First-principles data

| Formula | Case | Theory | Remark | E_b (Marcus), electron capture, q = +2 [eV] | Height of the crossing point above the initial-state minimum in the configuration coordinate diagram, hole capture at q = +1 [eV] | Marcus hole-capture barrier, q = +1 [eV] |
|---|---|---|---|---|---|---|
| diamond cubic Si | substitutional Au complexed with the F interstitial, net spin 0 μB at charge +2 and 1 μB at charge +1 | DD-r2SCAN | it has rearranged away from the named sites; such barriers missed their lab check, and real ones can be far lower | 2.35 | 0.00 | 0.00 |